| compound | system | functional | remark | ¹¹⁵In nuclear quadrupole coupling constant (C_Q) [MHz] |
|---|---|---|---|---|
| reduced-density amorphous InGaZnO4 (ρ = 5.24 g cm⁻³) | In atom (bonded to 4 O; 2.48 Å from the defect) at interstitial H (charge +1; as a hydroxyl; nearest metals Zn at 2.4 Å, In at 2.5 Å, In at 2.7 Å, In at 2.7 Å and Zn at 3.6 Å) | LAK on r2SCAN geometries | such values missed their lab check, which had only other elements; a learned potential made the glass | 284 |